Task: estimate the r²SCAN result for Zr21Nb7C28O (P1, no. 1) (spin-restricted).
Answer: density ρ 6.82 g/cm^3, crystal binding energy relative to isolated atoms 7.60 eV per atom and electronic density of states at the Fermi level N(E_F) 0.222 per eV per atom

Task: estimate the r²SCAN result for tungsten dinitride(10-10) surface (P6_422, no. 181) (remark: may be polar).
Answer: specific surface energy 1.94 J/m²

Q: What does r²SCAN give for La3IrCd3(331) surface (Fd-3m, no. 227)?
A: The specific surface energy is 0.87 J/m².

Task: estimate the r2SCAN+U result for CaCo4O8 (C2/m, no. 12).
Answer: shear modulus 60 GPa and Young's modulus (Y) 150 GPa

Task: estimate the r²SCAN result for Ta5Rh (C2/m).
Answer: total magnetic moment per atom 0.00 μB per atom

Task: estimate the r²SCAN result for Cr3Rh5 (Amm2, no. 38).
Answer: average volume per atom 13.5 Å3/atom

Q: What does r²SCAN give for Ba3Fe10SnO20 (C2/m)?
A: The total magnetic moment per atom is 0.00 μB per atom.

Q: What does r²SCAN give for ScSbSe (P4/nmm, no. 129)?
A: The total magnetic moment per atom is 0.00 μB per atom.

Q: What does HSE give for Y3WO7 (C222_1, no. 20)?
A: The calculated lowest direct bandgap is 1.38 eV and the calculated fundamental gap including spin–orbit effects is 1.34 eV.

Task: estimate the r²SCAN result for Cu2Al3 (P-3m1).
Answer: √⟨v_F²⟩ 10.67 10⁵ m/s, ħω_p,a 6.42 eV, Drude plasma frequency for E ∥ b 6.42 eV and ω_p (E ∥ c) 5.79 eV

Q: What does r²SCAN give for the (10-11) surface of Sr3FeN3 (P63/m)?
A: The energy of adsorption of NH2 (r²SCAN meta-GGA) is -1.17 eV.

Q: What does r2SCAN+rVV10 give for ordered BeTe0.6Se0.4 (C2, no. 5)?
A: The shear modulus is 48 GPa and the Young's modulus (Y) is 116 GPa.

Q: What does r2SCAN+rVV10 give for Cs2NbSeBr5 (I4mm)?
A: The shear modulus is 8 GPa and the Young's modulus (Y) is 21 GPa.

Q: What does HSE give for CdO (Fm-3m)?
A: The total magnetic moment per atom is 0.00 μB per atom.

Q: What does r²SCAN give for NiAs-type niobium monosulfide(10-10) surface?
A: The r2SCAN molecular adsorption energy of N2 is -0.85 eV.

Q: What does r²SCAN give for the (112) surface of Pd5GaP (P4/mmm)?
A: The specific surface energy is 1.41 J/m².